DFT-r2SCAN predicts that Ta$_2$CoAl$_3$ (10-10) in P6$_3$/mmc (13.2 Å film) has a specific surface energy of 2.22 J/m^2. In the lab, LaAlO3 (R-3c) shows a band gap of 5.6 eV (perovskite). M05 predicts that rhombohedral LaAlO$_3$ has a computed largest energy gap near the Fermi level of 6.175 eV and a computed electronic gap between occupied and empty levels of 6.175 eV. EAM (force field) gives PdCu$_2$Au$_4$ in P4/mmm an average volume per atom of 16.2 Å³/atom. r2SCAN+D3(BJ) gives Rh$_{\mathrm{Si}}$ (site 2 of 2) in SiSe$_2$ in P2$_1$/c (1 in 8) a cell parameter a of 6.320 Å, a cell length b of 16.71 Å, a lattice parameter c of 6.207 Å, an average distance from the dopant site to its 4 nearest neighbors of 2.406 Å and a ΔV$_{atom}$/V$_{atom}$ of -1.516 %. DFT-HSE06 gives CoC4N6 in P42/mnm a computed energy band gap of 3.95 eV. DFT-PBEsol predicts that KLiZnTe$_2$ in I-4m2 (remark: without LO-TO splitting) has a highest-frequency Γ mode without LO–TO splitting of 343 cm-1. r2SCAN+D3(BJ) predicts that I$_{\mathrm{Br}}$ in YbOBr in P4/nmm (1 in 8) has a substitutional energy of 0.59 eV. HISS predicts that the (100) surface of La2Ir2Pt2P3 in I-4m2 (8.2 Å film) (remark: doubtful: it includes the strain energy of another functional's geometry) has a specific surface energy of 1.69 J/m^2. DFT-HSE06 gives the (001) surface of Pt3Cu4 in C2/m (12.2 Å film) an electronic DOS in a window of about ±0.2 eV centered on the Fermi energy of 0.302 states/eV per atom. r2SCAN+rVV10 gives a sheet of InAlCl6 in C2 (1 layer) a cleavage energy E$_{cl}$ of 0.18 J/m^2. DFT-HSE06 predicts that Fe$_2$Co$_2$Ni (100) in I4mm (7.4 Å film) (remark: doubtful: the run may have ended in a false, metastable or unconverged electronic or spin state) has an electronic DOS in a window of about ±0.2 eV centered on the Fermi energy of 0.321 states/eV per atom, a spin polarization P close to the Fermi level of -29.84 % and a maximum atom-resolved spin moment of 3.245 μ_B. DFT (LDA) gives Ga$_{\mathrm{Ge}}$ in GeSi$_5$ in Amm2 (1 in 12) (remark: doubtful: it includes the strain energy of another functional's geometry) a substitutional energy of 0.33 eV.